crystal	symmetry	case	theory	result
BaMgAu2Al2	P-3m1	197Au Mössbauer spectrum	r²SCAN	Au Mössbauer ΔE_Q 1.12 mm/s; main component V_zz of the EFG tensor at Au 10.6 ×10²¹ V/m²; Au quadrupolar asymmetry parameter η_Q 0.00
AuCu2Cs2Br6	C2/m, No. 12	197Au Mössbauer spectrum	r²SCAN+rVV10	Au Mössbauer ΔE_Q 1.35 mm/s; main component V_zz of the EFG tensor at Au 12.7 ×10²¹ V/m²; Au quadrupolar asymmetry parameter η_Q 0.06
AuSc6Sb2	P-62m, No. 189	197Au Mössbauer spectrum	r²SCAN	Au Mössbauer ΔE_Q 1.25 mm/s; main component V_zz of the EFG tensor at Au 11.8 ×10²¹ V/m²; Au quadrupolar asymmetry parameter η_Q 0.00
ZrIrP	Pnma	193Ir Mössbauer spectrum	r²SCAN	Ir Mössbauer ΔE_Q 0.56 mm/s; main component V_zz of the EFG tensor at Ir 3.63 ×10²¹ V/m²; Ir quadrupolar asymmetry parameter η_Q 0.08